First-principles data

GGA-PBEsol gives Hg3MgSeTe3 in #38 a shear modulus (VRH average) of 12.87 GPa, a modulus of elasticity (Hill average) of 35.03 GPa, an ω_max(Γ) of the simulation cell of 259.8 cm-1, a Poisson's ratio (Voigt–Reuss–Hill average) of 0.361, a vL (polycrystal) of 2.928 km/s and an aggregate shear-wave velocity VS of 1.366 km/s.
PET-OMat-S (machine-learned potential) predicts that ordered Zr0.75Ti1.25N in #44 has a shear modulus (VRH average) of 71.25 GPa, a modulus of elasticity (Hill average) of 189.1 GPa, an ω_max(Γ) of the simulation cell of 584.7 cm-1, an enthalpy of mixing ΔH_mix from the P42/mnm end members Zr2N and Ti2N of 39.04 meV/atom, a Poisson's ratio (Voigt–Reuss–Hill average) of 0.327 and a vL (polycrystal) of 6.990 km/s.
MACE-MPA-0 (machine-learned potential) gives TeSe3O in #1 a shear modulus (VRH average) of 4.50 GPa, a modulus of elasticity (Hill average) of 11.71 GPa, a Poisson's ratio (Voigt–Reuss–Hill average) of 0.302, a vL (polycrystal) of 1.895 km/s, an aggregate shear-wave velocity VS of 1.008 km/s and a Debye characteristic temperature from elastic data of 109.7 K.
PET-OMAD-S (machine-learned potential) predicts that intermetallic Mo4Ir3Rh in #139 has a shear modulus (VRH average) of 160.7 GPa, a modulus of elasticity (Hill average) of 406.7 GPa, an ω_max(Γ) of the simulation cell of 207.8 cm-1, an enthalpy of mixing ΔH_mix from the P4/mmm end members MoIr and MoRh of -3.612 meV/atom, a Poisson's ratio (Voigt–Reuss–Hill average) of 0.265 and a vL (polycrystal) of 5.741 km/s.